* trigonal CuAgF6 (P312, #149), neutral oxygen interstitial, 24-atom cell, from the pure elements: r2SCAN+D4 defect formation energy 2.27 eV